Crystal, Symmetry, Case, Theory, Remark, Result, measured
tetragonal SrIr₂Ge₂, "I4/mmm, tetragonal", -, DFT-r2SCAN, -, calculated density 10.77 g/cm3; energy relative to the most stable decomposition products -96 meV atom⁻¹; E_coh 5.48 eV per atom; DOS(E_F) 0.23 per eV per atom, -
trigonal lithium potassium sulphate(101̄0) surface, -, -, r²SCAN+rVV10, -, surface energy σ 0.53 J/m2, -
half-Heusler titanium cobalt antimonide(100) surface, -, no spin, DFT-r2SCAN, -, surface energy σ 2.14 J/m2, -
cubic WMo, "Fd3̄m, cubic", -, "PBEsol+DMFT at 600 K with a fixed double counting, paramagnetic", -, DMFT-calculated electronic gap of the paramagnet 0.0 eV; ratio of the DMFT effective mass to the band mass 1.05; electronic specific heat coefficient γ per formula unit from dynamical mean-field theory 2.8 mJ/(mol K²); instantaneous on-site magnetic moment m_inst (DMFT) 1.729 μB; long-lived local magnetic moment (DMFT) 0.05 μB, -
monoclinic Ca₂Ti₃O₈, "C2/m, monoclinic", -, DFT-r2SCAN, -, shear modulus 58 GPa; elastic modulus (E) 153 GPa, -
tetragonal MgAl₂SnN₄(112) surface, "I4̄2m, tetragonal", -, DFT-r2SCAN, may be polar, surface energy σ 2.34 J/m2, -
rhombohedral AlSiTe, "R3̄m, rhombohedral", -, optB86b-vdW, -, calculated density 3.72 g/cm3; energy relative to the most stable decomposition products 3 meV atom⁻¹, -
orthorhombic Y₂S₃ (yttrium sesquisulfide), "Pnma, orthorhombic", -, DFT-HSE06, -, calculated electronic band gap 1.45 eV, "Y2S3 (monoclinic, P21/m): band gap 2.58 eV"
Tb2W2C3, C2/m, -, DFT-r2SCAN, -, calculated density 11.51 g/cm3; energy relative to the most stable decomposition products -28 meV atom⁻¹; DOS(E_F) 0.21 per eV per atom, -
hexagonal ZrTiAl, "P6₃/mmc, hexagonal", -, "PBEsol+DMFT at 600 K with a fixed double counting, paramagnetic", -, DMFT-calculated electronic gap of the paramagnet 0.0 eV; ratio of the DMFT effective mass to the band mass 1.13; electronic specific heat coefficient γ per formula unit from dynamical mean-field theory 8.4 mJ/(mol K²); largest instantaneous local magnetic moment along one axis from DMFT 1.66 μB; largest long-lived local moment along one axis in paramagnetic DMFT 0.20 μB, -
rhombohedral TlCrS₂, "R3m, rhombohedral", -, DFT-r2SCAN, the magnetic order is undecided, net magnetic moment μ 0.75 μ_B/atom, "TlCrS2 (phase not stated): saturation moment per atom 0.497 μB (powder, 3 K)"
orthorhombic Hg₂CdS₃, "Cmc2₁, orthorhombic", -, r²SCAN+rVV10, -, shear modulus 14 GPa; elastic modulus (E) 39 GPa, -
defect chalcopyrite zinc gallium telluride, -, -, DFT-HSE06, -, calculated minimum direct band gap 1.99 eV, "band gap 1.35 eV (defect chalcopyrite, 298 K, structure assignment uncertain)"
MgMnGe, P4/nmm, "double counting: following, bands: r2scan, kelvin: 600", "r²SCAN+DMFT at 600 K, paramagnetic", -, DMFT-calculated electronic gap of the paramagnet 0.0 eV; largest long-lived local moment along one axis in paramagnetic DMFT 3.40 μB; largest instantaneous local magnetic moment along one axis from DMFT 3.63 μB, -
Ge(SeO3)2, P21/c, -, DFT-r2SCAN, -, calculated density 4.25 g/cm3; energy relative to the most stable decomposition products -49 meV atom⁻¹; E_coh 3.99 eV per atom, "density 4.336 g/cm³ (α, monoclinic, single crystal, X-ray density from lattice parameters)"
Sc3Ag4Al4, Immm, -, DFT-r2SCAN, -, shear modulus 54 GPa; elastic modulus (E) 136 GPa, -
Pr2Co2SnC, Immm, -, DFT-r2SCAN, -, E_f -0.33 eV per atom, -
tetragonal Ag₂CuPSe₄, "I4̄, tetragonal", -, DFT-r2SCAN, -, volume 23.3 Å³ per atom, -
orthorhombic Li₂InO₂F, "Pmmn, orthorhombic", no spin, DFT-r2SCAN, -, calculated density 4.87 g/cm3; E_coh 4.33 eV per atom, -
trigonal Ta₃Fe₈Ga, "P3m1, trigonal", -, DFT-r2SCAN, -, calculated density 11.11 g/cm3; energy relative to the most stable decomposition products 60 meV atom⁻¹; E_coh 5.40 eV per atom; DOS(E_F) 0.56 per eV per atom, -
tetragonal SrLa₂Te₄, "I4̄2d, tetragonal", -, DFT-HSE06, -, volume 33.1 Å³ per atom, -
Nb3S4, P63/m, -, DFT-r2SCAN, -, shear modulus 52 GPa; elastic modulus (E) 133 GPa, -
ilmenite cadmium metatitanate(101̄7) surface, "R3̄, rhombohedral", -, DFT-r2SCAN, -, surface energy σ 0.90 J/m2, -
triclinic SrSi₇P₁₀(001) surface, "P1, triclinic", -, DFT-r2SCAN, may be polar, surface energy σ 0.76 J/m2, -